We ran DFT-PBEsol on a (110) superlattice of perovskite BaTiO3 and BaZrO3 (2 and 2 cation planes in turn, stress-free) (remark: not checked against measurements) and found that its energy relative to 0.5 perovskite BaTiO3 + 0.5 perovskite BaZrO3 is 23.5 meV per formula unit.